| Crystal | Space group | Case | Functional | E$_{vac}$ − E$_{CBM}$ [eV] |
|---|---|---|---|---|
| (10$\bar{1}$0) K$_{2}$NaBi surface | P6$_{3}$/mmc | 4.9 Å thick layer | MS0 | 1.59 |
| InAl2BAs4 | R3m | (11-20) surface, 3.9 Å film | DFT-LDA | 3.79 |
| diindium pentatelluride(II) | - | ultrathin sheet, 2-layer-thick film | MS-PBEl | 4.02 |
| (11$\bar{2}$0) SrBiO$_{3}$ surface | R$\bar{3}$ | 12.2 Å thick layer | TASK | 3.15 |
| (010) Cd$_{2}$P$_{3}$I surface | C2/c | 13.9 Å thick layer | HSEsol | 4.04 |
| (100) Zr$_{2}$N$_{2}$O surface | I4/mmm | 6.0 Å thick layer | HISS | 1.61 |
| Ba2CaUO6 | P21/c | (010) surface, 9.1 Å film | HSEsol | 2.23 |
| (100) BaSrCdAs$_{2}$ surface | Cmc2$_{1}$ | 6.7 Å thick layer | DFT (r2SCAN) | 3.01 |
| (11$\bar{2}$0) iridium trifluoride surface | R$\bar{3}$c | 9.9 Å thick layer | r²SCAN+SOC | 6.09 |
| (11$\bar{2}$0) Ga$_{3}$N$_{2}$P surface | P3m1 | 6.8 Å thick layer | DFT (PBEsol) | 4.30 |
| (11$\bar{2}$0) BaBePH surface | P3m1 | 17.9 Å thick layer | rVV10+SOC | 2.44 |
| CsCdAs | - | (100)-oriented slab, film thickness ~9 Å, plane indexed on the ordered lattice, Sb replacing the outermost As atoms | DFT (PBEsol) | 2.63 |
| (11$\bar{2}$0) wurtzite cadmium oxide surface | - | 14.5 Å thick layer | BLYP | 5.12 |
| (001) monoclinic sodium antimony disulfide surface | C2/c | 5.7 Å thick layer | DFT (PBEsol) | 4.14 |
| CaBiO2I | I4mm | (100) surface, 4.0 Å film | DFT (r2SCAN) | 2.87 |
| (010) Al$_{3}$B$_{2}$P$_{4}$As surface | Cm | 5.3 Å thick layer | hybrid DFT (HSE06) | 5.13 |